Calculated properties

* In2B2As3Sb in Cm, (010) surface, 3.7 Å film: DFT (PBEsol) ionization potential 5.0 eV
* TiTa2Nb6 in C2/m, (001) surface, 20.1 Å film: r2SCAN meta-GGA density of states within about 0.2 eV of the Fermi level 1.363 states/eV per atom